{"compound": "2 QL α-In2Se3 film (octahedral sides out, tetrahedral sides in) sheared from AcBbA BcCaB to AcBbA CaAbC stacking order", "system": "biaxial strain of +1%, stacking sequence read from the bottom up, capital letters denote anions", "method": "r2SCAN+rVV10", "remark": "this method missed its lab check; a layer's own planes slip at some shifts, so it may keep its form only by symmetry", "width of a shear domain wall (Frenkel-Kontorova model) [nm]": 3.58}